DFT results

Task: estimate the r2SCAN with semicore states result for a Ga atom (bonded to 5 O at 1.85 to 2.25 Å) in amorphous gallium zinc oxide with an atomic Ga:Zn ratio of 5:1 (defect-free, melt-quenched sample 5) (remark: such values missed their lab check; a learned potential made the glass; the sign means little, as η is near 1).
Answer: ⁷¹Ga quadrupole coupling C_Q (eQV_zz/h) 21.7 MHz

Task: estimate the LAK on r2SCAN geometries result for a Ga atom (neighbours O at 1.82, 1.86 and 1.90 Å; H at 1.55 Å; nearest metal Zn at 3.04 Å; 1.55 Å from the defect) at an O vacancy with one H 2.2 Å away (charge -1; as H on metal; the missing O was bonded to 1 Ga and 2 Zn; the metals nearest to the vacant site are In at 1.6 Å, In at 1.8 Å, Ga at 2.5 Å, Zn at 2.6 Å and Zn at 3.2 Å) in amorphous multicomponent oxide with In, Ga and Zn cations in a mole ratio of 2:1:3 (remark: such values missed their lab check; a learned potential made the glass; the structure isn't a minimum in HSE06; metals trap two of the electrons, and in HSE06 such forms are almost never as stable as charge +1; includes a lasting rearrangement of the glass).
Answer: ⁷¹Ga quadrupole coupling C_Q (eQV_zz/h) -17.0 MHz and quadrupole asymmetry parameter η 0.59

Task: estimate the LAK on r2SCAN geometries result for a Ga atom (bonded to 5 O; 3.32 Å from the defect) at an O vacancy holding one H (charge -1; as H on metal; the missing O was bonded to 1 In and 2 Ga; nearest metals In at 1.7 Å, Ga at 1.9 Å, Ga at 1.9 Å, Ga at 3.2 Å and Ga at 3.6 Å) in amorphous In-Ga-Zn oxide (In:Ga:Zn = 1:4:1) (remark: such values missed their lab check; a learned potential made the glass; metals trap two of the electrons, and in HSE06 such forms are almost never as stable as charge +1; the sign means little, as η is near 1).
Answer: ⁷¹Ga quadrupole coupling C_Q (eQV_zz/h) -14.3 MHz

Task: estimate the LAK on r2SCAN geometries result for a Ga atom (bonded to 5 O; 3.67 Å from the defect) at an O vacancy (charge +2; the missing O was bonded to 1 In, 2 Ga and 1 Zn; nearest metals Zn at 2.2 Å, Ga at 2.3 Å, Ga at 2.3 Å, In at 2.5 Å and Ga at 3.3 Å) in amorphous In-Ga-Zn oxide (In:Ga:Zn = 2:3:1) (remark: such values missed their lab check; a learned potential made the glass; includes a lasting rearrangement of the glass).
Answer: ⁷¹Ga quadrupole coupling C_Q (eQV_zz/h) 12.6 MHz

Task: estimate the LAK on r2SCAN geometries result for a Ga atom (bonded to 4 O at 1.82 to 1.87 Å) in amorphous gallium zinc oxide with an atomic Ga:Zn ratio of 1:2 (defect-free, melt-quenched sample 3) (remark: such values missed their lab check; a learned potential made the glass; the sign means little, as η is near 1).
Answer: ⁷¹Ga quadrupole coupling C_Q (eQV_zz/h) -17.6 MHz

Task: estimate the r²SCAN result for a Ga atom (neighbours O at 1.82, 1.83 and 1.84 Å; H at 1.64 Å; nearest metal In at 2.97 Å; 1.64 Å from the defect) at an O vacancy holding one H (charge -1; as H on metal; the missing O was bonded to 1 In and 3 Ga; nearest metals In at 1.5 Å, Ga at 1.7 Å, Ga at 2.1 Å, Ga at 2.7 Å and Ga at 3.0 Å) in amorphous indium gallium oxide with an atomic In:Ga ratio of 1:1 (remark: such values missed their lab check; a learned potential made the glass; metals trap two of the electrons, and in HSE06 such forms are almost never as stable as charge +1; includes a lasting rearrangement of the glass).
Answer: ⁷¹Ga quadrupole coupling C_Q (eQV_zz/h) 29.9 MHz and quadrupole asymmetry parameter η 0.37

Task: estimate the LAK on r2SCAN geometries result for a Ga atom (bonded to 5 O; 3.13 Å from the defect) at interstitial H (charge +1; as a hydroxyl; nearest metals In at 2.4 Å, In at 2.4 Å, In at 3.0 Å, Ga at 3.1 Å and Ga at 3.1 Å) in amorphous indium gallium oxide with an atomic In:Ga ratio of 2:1 (remark: such values missed their lab check; a learned potential made the glass).
Answer: ⁷¹Ga quadrupole coupling C_Q (eQV_zz/h) -18.1 MHz

Task: estimate the LAK on r2SCAN geometries result for a Ga atom (bonded to 4 O at 1.82 to 1.88 Å) (the 3rd highest in coupling of 3 such) in amorphous Ga-Zn oxide (Ga:Zn = 1:1) (defect-free, quenched sample 5) (remark: such values missed their lab check; a learned potential made the glass).
Answer: ⁷¹Ga quadrupole coupling C_Q (eQV_zz/h) -9.1 MHz

Q: What does LAK on r2SCAN geometries give for a Ga atom (bonded to 4 O at 1.85 to 1.89 Å) in amorphous indium gallium oxide with an atomic In:Ga ratio of 1:5 (defect-free, melt-quenched sample 6) (remark: such values missed their lab check; a learned potential made the glass)?
A: The ⁷¹Ga quadrupole coupling C_Q (eQV_zz/h) is 24.1 MHz.

Task: estimate the LAK on r2SCAN geometries result for a Ga atom (bonded to 5 O at 1.88 to 1.97 Å) in Ga$_{2}$O$_{3}$ in the amorphous state (defect-free, melt-quenched sample 5) (remark: such values missed their lab check; a learned potential made the glass).
Answer: ⁷¹Ga quadrupole coupling C_Q (eQV_zz/h) 14.3 MHz

Task: estimate the LAK on r2SCAN geometries result for a Ga atom (bonded to 4 O; 3.85 Å from the defect) at an O vacancy holding one H (charge +1; as H on metal; the missing O was bonded to 3 In; nearest metals In at 1.9 Å, In at 2.1 Å, In at 2.3 Å, In at 3.1 Å and Ga at 3.3 Å) in amorphous multicomponent oxide with In, Ga and Zn cations in a mole ratio of 2:1:1 (remark: such values missed their lab check; a learned potential made the glass).
Answer: ⁷¹Ga quadrupole coupling C_Q (eQV_zz/h) 11.8 MHz

Q: What does HSE06 on r2SCAN geometries give for a Ga atom (bonded to 4 O; 3.32 Å from the defect) at an O vacancy holding one H (charge +1; as H on metal; the missing O was bonded to 3 Ga; nearest metals Ga at 1.6 Å, Ga at 2.7 Å, Ga at 3.2 Å, Ga at 3.4 Å and Zn at 3.4 Å) in amorphous gallium zinc oxide with an atomic Ga:Zn ratio of 2:1 (remark: such values missed their lab check; a learned potential made the glass)?
A: The ⁷¹Ga quadrupole coupling C_Q (eQV_zz/h) is -30.1 MHz.

Q: What does r²SCAN give for a Ga atom (bonded to 4 O; 3.92 Å from the defect) at interstitial H (charge -1; as a hydroxyl; nearest metals Ga at 2.3 Å, Ga at 2.6 Å, Zn at 2.6 Å, Ga at 2.7 Å and In at 2.9 Å) in amorphous multicomponent oxide with In, Ga and Zn cations in a mole ratio of 3:2:1 (remark: such values missed their lab check; a learned potential made the glass; it may ionize in a larger cell; metals trap two of the electrons, and in HSE06 such forms are almost never as stable as charge +1)?
A: The ⁷¹Ga quadrupole coupling C_Q (eQV_zz/h) is -20.8 MHz and the quadrupole asymmetry parameter η is 0.19.

Task: estimate the HSE06 on r2SCAN geometries result for a Ga atom (bonded to 4 O; 2.67 Å from the defect) at interstitial H (charge -1; as a hydroxyl; nearest metals In at 2.6 Å, Ga at 2.7 Å, In at 2.8 Å, Ga at 2.8 Å and In at 2.8 Å) in amorphous multicomponent oxide with In, Ga and Zn cations in a mole ratio of 2:2:1 (remark: such values missed their lab check; a learned potential made the glass; metals trap two of the electrons, and in HSE06 such forms are almost never as stable as charge +1; includes a lasting rearrangement of the glass).
Answer: ⁷¹Ga quadrupole coupling C_Q (eQV_zz/h) 15.7 MHz

Task: estimate the LAK on r2SCAN geometries result for a Ga atom (bonded to 4 O at 1.80 to 1.88 Å) in amorphous multicomponent oxide with In, Ga and Zn cations in a mole ratio of 1:2:1 (defect-free, melt-quenched sample 8) (remark: such values missed their lab check; a learned potential made the glass; the sign means little, as η is near 1).
Answer: ⁷¹Ga quadrupole coupling C_Q (eQV_zz/h) -19.5 MHz

Q: What does r²SCAN give for a Ga atom (bonded to 4 O; to 5 O without the defect; 2.35 Å from the defect) at an O vacancy (charge +2; the missing O was bonded to 1 In, 1 Ga and 1 Zn; nearest metals Ga at 2.4 Å, In at 2.5 Å, Zn at 2.6 Å, Ga at 2.8 Å and Zn at 3.3 Å) in amorphous InGaZnO4 of low density (5.24 g/cm³) (remark: such values missed their lab check; a learned potential made the glass)?
A: The ⁷¹Ga quadrupole coupling C_Q (eQV_zz/h) is 13.9 MHz and the quadrupole asymmetry parameter η is 0.56.

Q: What does r2SCAN with semicore states give for a Ga atom (bonded to 4 O at 1.84 to 1.88 Å) (the lower in coupling of 2 such) in amorphous multicomponent oxide with In, Ga and Zn cations in a mole ratio of 1:1:4 (defect-free, melt-quenched sample 6) (remark: such values missed their lab check; a learned potential made the glass)?
A: The ⁷¹Ga quadrupole coupling C_Q (eQV_zz/h) is 11.3 MHz.

Task: estimate the r²SCAN result for a Ga atom (bonded to 4 O; 1.93 Å from the defect) at an O vacancy (charge +2; the missing O was bonded to 2 Ga and 1 Zn; nearest metals Ga at 1.9 Å, Zn at 2.1 Å, Ga at 2.6 Å, Ga at 3.2 Å and Zn at 3.3 Å) in amorphous In-Ga-Zn oxide (In:Ga:Zn = 1:3:2) (remark: such values missed their lab check; a learned potential made the glass).
Answer: ⁷¹Ga quadrupole coupling C_Q (eQV_zz/h) 31.6 MHz and quadrupole asymmetry parameter η 0.43

Task: estimate the r²SCAN result for a Ga atom (bonded to 4 O; 3.30 Å from the defect) at an O vacancy holding one H (charge -1; as H on metal; the missing O was bonded to 2 In and 2 Zn; nearest metals In at 1.7 Å, In at 2.1 Å, Zn at 2.3 Å, Zn at 2.3 Å and In at 3.2 Å) in amorphous multicomponent oxide with In, Ga and Zn cations in a mole ratio of 4:2:3 (remark: such values missed their lab check; a learned potential made the glass; metals trap two of the electrons, and in HSE06 such forms are almost never as stable as charge +1).
Answer: ⁷¹Ga quadrupole coupling C_Q (eQV_zz/h) 19.1 MHz and quadrupole asymmetry parameter η 0.41

Q: What does r2SCAN with semicore states give for a Ga atom (bonded to 5 O at 1.91 to 2.00 Å) in amorphous In-Ga oxide (In:Ga = 1:2) (defect-free, quenched sample 6) (remark: such values missed their lab check; a learned potential made the glass)?
A: The ⁷¹Ga quadrupole coupling C_Q (eQV_zz/h) is -17.7 MHz.

Task: estimate the r²SCAN result for a Ga atom (bonded to 4 O; to 5 O without the defect; 2.06 Å from the defect) at an O vacancy (charge +2; the missing O was bonded to 2 In and 1 Ga; nearest metals In at 2.0 Å, Ga at 2.1 Å, In at 2.7 Å, Zn at 3.1 Å and Ga at 3.1 Å) in amorphous multicomponent oxide with In, Ga and Zn cations in a mole ratio of 4:1:1 (remark: such values missed their lab check; a learned potential made the glass).
Answer: ⁷¹Ga quadrupole coupling C_Q (eQV_zz/h) 9.9 MHz and quadrupole asymmetry parameter η 0.88

Q: What does r²SCAN give for a Ga atom (bonded to 4 O; 3.42 Å from the defect) at an O vacancy holding two H (charge +2; as one H on metal and a hydroxyl; the missing O was bonded to 2 In and 2 Ga; nearest metals Ga at 1.8 Å, In at 2.4 Å, Ga at 2.4 Å, In at 2.4 Å and Ga at 3.4 Å) in amorphous indium gallium oxide with an atomic In:Ga ratio of 3:1 (remark: such values missed their lab check; a learned potential made the glass)?
A: The ⁷¹Ga quadrupole coupling C_Q (eQV_zz/h) is -10.3 MHz and the quadrupole asymmetry parameter η is 0.67.

Q: What does LAK on r2SCAN geometries give for a Ga atom (bonded to 4 O at 1.82 to 1.90 Å) in amorphous In-Ga-Zn oxide (In:Ga:Zn = 1:3:6) (defect-free, quenched sample 8) (remark: such values missed their lab check; a learned potential made the glass)?
A: The ⁷¹Ga quadrupole coupling C_Q (eQV_zz/h) is 10.7 MHz.